Calculated properties

Pb$_{2}$SnSTe$_{2}$(11$\bar{2}$0) surface (P3m1), 6.6 Å film by r²SCAN → electron affinity 3.90 eV
SrUO4 (R-3m), (11-20) surface, 3.9 Å film by r²SCAN → electron affinity 2.69 eV
monoclinic AlNbO4 (C2/m), (110) surface, 10.7 Å film by mTASK → electron affinity 2.47 eV
CsLiTiF6 (P312), (11-20) surface, 10.6 Å film by PBEsol → electron affinity 4.28 eV
BaZnO$_{2}$ (barium zinc oxide) (Pna2$_{1}$), (100) slab, 15.8 Å film by r²SCAN+D3(BJ) → electron affinity 0.52 eV
PtTeSe$_{4}$, neutral Se vacancy (VSe) (next to 1 Pt and 2 Te) in a sheet, 36-atom cell by SG4 → electron affinity 4.42 eV
ScBiO3 (P21/c), (001) surface, 11.3 Å film by r²SCAN → electron affinity 2.29 eV
SrPb$_{2}$Te$_{3}$(11$\bar{2}$0) surface (P$\bar{3}$m1), 11.5 Å film by r²SCAN+rVV10 → electron affinity 3.43 eV
Sn$_{3}$GeSi$_{2}$(010) surface (Cm), 4.2 Å film, hydrogen-capped by HISS (remark: doubtful: this k-mesh is coarse for a metal) → electron affinity 2.74 eV
CdZn$_{4}$S$_{5}$(100) surface (Imm2), 3.8 Å film by r²SCAN → electron affinity 3.24 eV
InGa$_{3}$Al$_{2}$As$_{6}$(100) surface (C2), 18.2 Å film by HSE06 → electron affinity 3.95 eV
KScSe$_{2}$(11$\bar{2}$0) surface (R3m), 5.9 Å film by mBEEF → electron affinity 2.93 eV
Rb2ReCl6 (Fm-3m), (111) surface, 17.2 Å film by HSEsol (remark: not the ground state) → electron affinity 3.66 eV
SnPo(110) surface (F$\bar{4}$3m), 12.7 Å film by mTASK → electron affinity 3.76 eV
CrI$_{3}$ (chromic iodide), ultrathin sheet by BLYP → electron affinity 4.54 eV
KCrO$_{2}$ (potassium chromite) (P6$_{3}$/mmc), (11$\bar{2}$0) slab, 4.6 Å film by HSEsol (remark: not the ground state) → electron affinity 1.19 eV